Calculated properties

A neutral tellurium vacancy (VTe) (site 4 of 6) in a sheet of BiIn$_3$Te$_6$ (40-atom cell, μ$_i$ = μ$_i$(pure element)) was studied in GGA-PBEsol, where its formation enthalpy equals 0.87 eV.

Within rMS-RPBEl, a neutral tantalum vacancy (VTa) (site 1 of 2) in trigonal Ta$_2$NbWC$_2$ (space group P3m1) (24-atom cell, μ$_i$ = μ$_i$(pure element)) (remark: doubtful: it includes the strain energy of another functional's geometry) is found to have a formation enthalpy of 5.14 eV.

Within GGA-PBEsol, a neutral arsenic vacancy (VAs) (site 3 of 3) in tetragonal Ca$_2$Cu$_3$NiAs$_4$ (space group P$\bar{4}$m2) (30-atom cell, μ$_i$ = μ$_i$(pure element)) is found to have a formation enthalpy of 3.15 eV.

A neutral H interstitial in ZrTi2N3 (space group P-3m1) (48-atom cell, from the pure elements) was studied in DFT-LDA (remark: doubtful: it includes the strain energy of another functional's geometry), where its formation enthalpy equals 1.39 eV.

Within PET-MAD-S 1.6+D3(BJ) (machine-learned potential), a neutral sulfur self-interstitial (S$_\text{i}$) in trigonal Cd$_2$Zn$_4$S$_3$Se$_3$ (space group P3m1) (48-atom cell, μ$_i$ = μ$_i$(pure element)) is found to have a formation enthalpy of 1.46 eV.

Within GGA-PBEsol, a neutral tantalum vacancy (VTa) (next to 6 Co and 6 Ru) in monoclinic Ta$_2$NbRu$_4$Co$_5$ (space group Pm) (24-atom cell, μ$_i$ = μ$_i$(pure element)) is found to have a formation enthalpy of 4.58 eV.

Within r²SCAN, a neutral Rb-on-Au antisite in RbKAuP (space group Ama2) (32-atom cell, from the pure elements) is found to have a formation enthalpy of 2.16 eV.

A neutral tellurium antisite on the yttrium site (TeY) (next to 3 Ge and 3 Te) in rhombohedral Y$_8$GaGe$_3$Te$_4$ (space group R$\bar{3}$m) (32-atom cell, μ$_i$ = μ$_i$(pure element)) was studied in r2SCAN+SOC (remark: doubtful: it includes the strain energy of another functional's geometry), where its formation enthalpy equals 2.86 eV.

A neutral Sn-on-Pd antisite (site 2 of 3) in Ca2Pd4Ga3Sn (space group P-4m2) (30-atom cell, from the pure elements) was studied in HSE (remark: doubtful: it includes the strain energy of another functional's geometry), where its formation enthalpy equals 1.54 eV.

Within r²SCAN, a neutral Pt vacancy (4-fold site) in Ba2Pt3AuGa4 (space group P-4m2) (30-atom cell, from the pure elements) is found to have a formation enthalpy of 1.36 eV.

Within PET-MAD-S 1.6 (machine-learned potential), a neutral selenium vacancy (VSe) (next to 2 Sn and 1 Zr) in monoclinic ZrSnS$_2$Se$_2$ (space group Cc) (24-atom cell, μ$_i$ = μ$_i$(pure element)) is found to have a formation enthalpy of 1.40 eV.

Within r²SCAN, a neutral titanium vacancy (VTi) (site 2 of 3) in tetragonal HfNbTi$_3$C$_5$ (space group I4mm) (50-atom cell, μ$_i$ = μ$_i$(pure element)) (remark: doubtful: the cell's symmetry or starting geometry may have kept it from a lower structure) is found to have a formation enthalpy of 8.74 eV.

Within r²SCAN, a neutral zirconium self-interstitial (Zr$_\text{i}$) in orthorhombic ordered ZrBr$_{2.5}$Cl$_{0.5}$ (space group Amm2) (32-atom cell, μ$_i$ = μ$_i$(pure element)) (remark: doubtful: it includes the strain energy of another functional's geometry) is found to have a formation enthalpy of 2.05 eV.

A neutral calcium vacancy (VCa) in cubic CaIn$_5$O$_8$ (space group F$\bar{4}$3m) (56-atom cell, μ$_i$ = μ$_i$(pure element)) was studied in HSE (remark: doubtful: it includes the strain energy of another functional's geometry), where its formation enthalpy equals 4.25 eV.

Within GGA-PBEsol, a neutral Pt-on-Nb antisite in Nb3Mo3PtAl (space group R3) (32-atom cell, from the pure elements) is found to have a formation enthalpy of -0.48 eV.

Within HSE, neutral interstitial boron (B$_\text{i}$) in monoclinic CaMg$_8$Rh$_4$ (space group C2/m) (26-atom cell, μ$_i$ = μ$_i$(pure element)) (remark: doubtful: it includes the strain energy of another functional's geometry) is found to have a formation enthalpy of 0.71 eV.

A neutral silicon antisite on the gold site (SiAu) (site 1 of 3) in tetragonal La$_2$Au$_4$Al$_3$Si (space group P$\bar{4}$m2) (30-atom cell, μ$_i$ = μ$_i$(pure element)) was studied in GGA-PBEsol, where its formation enthalpy equals 0.37 eV.

A neutral niobium vacancy (VNb) in orthorhombic La$_3$NbO$_7$ (space group Cmcm) (44-atom cell, μ$_i$ = μ$_i$(pure element)) was studied in r²SCAN, where its formation enthalpy equals 17.54 eV.

Within GGA-PBEsol, a neutral aluminum antisite on the gallium site (AlGa) (site 2 of 3) in monoclinic Ga$_6$AlAs$_7$ (space group C2) (56-atom cell, μ$_i$ = μ$_i$(pure element)) is found to have a formation enthalpy of -0.23 eV.

Within GGA-PBEsol, a neutral potassium vacancy (VK) in monoclinic KAlS$_2$ (space group C2/c) (32-atom cell, μ$_i$ = μ$_i$(pure element)) is found to have a formation enthalpy of 3.72 eV.

Within DFT-LDA, a neutral Si interstitial in Ba2Pt3ZnSi4 (space group P-4m2) (30-atom cell, from the pure elements) (remark: doubtful: it includes the strain energy of another functional's geometry) is found to have a formation enthalpy of 0.70 eV.

A neutral Hf vacancy in HfZr2N (space group Cmc21) (32-atom cell, from the pure elements) was studied in N12 (remark: doubtful: it includes the strain energy of another functional's geometry), where its formation enthalpy equals 4.22 eV.

A neutral bismuth vacancy (VBi) (10-fold site) in orthorhombic YRh$_2$Bi$_2$ (space group Pmmn) (30-atom cell, μ$_i$ = μ$_i$(pure element)) was studied in r2SCAN+SOC (remark: doubtful: it includes the strain energy of another functional's geometry), where its formation enthalpy equals 0.93 eV.

Neutral interstitial hydrogen (H$_\text{i}$) in tetragonal Co$_8$Ge (space group I4/mmm) (Co-rich limit, 27-atom supercell) was studied in r2SCAN+rVV10 (remark: doubtful: it includes the strain energy of another functional's geometry), where its formation enthalpy equals 0.35 eV.